{"compound": "zinc blende GaAs", "system": "defect pair of a boron dopant on a gallium site and an arsenic-on-gallium antisite, charge +1, spin 1/2, about Cs symmetry", "method": "PBEsol on HSE06 geometries", "total arsenic spin population [electrons]": 0.81, "total boron spin population [electrons]": 0.02, "total gallium spin population [electrons]": 0.16}